According to AM05, Nb₆WPd [I4/mmm] has a density of states within about 0.2 eV of the Fermi energy of 0.767 states/eV per atom. According to vdW-DF-cx, Co₂Al [P6₃/mmc] has a density of states within about 0.2 eV of the Fermi energy of 1.745 states/eV per atom, an electron spin polarization in an energy window around E_F of -61.64 % and a maximum spin magnetic moment on a single atom of 1.188 μB. According to r²SCAN+SOC, Nb₅W₄Co [P4/mmm] (biaxial ε_∥ = +3%, (100) plane) (remark: not the ground state; doubtful) has a density of states within about 0.2 eV of the Fermi energy of 0.720 states/eV per atom. According to HSE12s, YZrPt2 [P4/mmm] has a density of states within about 0.2 eV of the Fermi energy of 0.587 states/eV per atom and a Fermi-surface average of v_F of 5.954 10⁵ m/s. According to r²SCAN, Pd₂CuGa [P4/mmm] (biaxial ε_∥ = +1.6%, (001) plane) has a density of states within about 0.2 eV of the Fermi energy of 0.198 states/eV per atom, a Fermi-surface average of v_F of 6.564 10⁵ m/s, a strain-induced change in total energy of 3.486 meV per atom and an average in-plane stress (tensile positive) of 2.396 GPa. At the SCAN+rVV10 level, Nb₂V₃Fe [R3̄m] (biaxial ε_∥ = +1.6%, (0001) plane) shows a density of states within about 0.2 eV of the Fermi energy of 0.816 states/eV per atom. According to HSEsol+SOC, Lu₂InSi₂ [Immm] has a density of states within about 0.2 eV of the Fermi energy of 0.369 states/eV per atom. At the MVS level, ordered Ta₀.₈Nb₀.₂Mo [P4/mmm] (strained +2.25% in shear between [100] and [001]) shows a density of states within about 0.2 eV of the Fermi energy of 0.679 states/eV per atom.